P42/mnm TiO2(101) on P63/mmc Ru(0001) / r2SCAN+rVV10 (remark: carriers leaked into the film; this method missed its lab check) / electronic contribution to the film's out-of-plane dielectric constant: 7.48
orthorhombic LaYO₃ (100) grown on cubic RuAl (110) / r2SCAN+rVV10 (remark: this method missed its lab check) / electronic contribution to the film's out-of-plane dielectric constant: 4.32
P-3m1 Mg(OH)2(0001) on P63/mmc Co(0001) / r2SCAN+rVV10 (remark: this method missed its lab check) / electronic contribution to the film's out-of-plane dielectric constant: 2.56
orthorhombic CaZrO₃ (100) grown on tetragonal IrO₂ (100) / r2SCAN+rVV10 (remark: this method missed its lab check) / electronic contribution to the film's out-of-plane dielectric constant: 4.32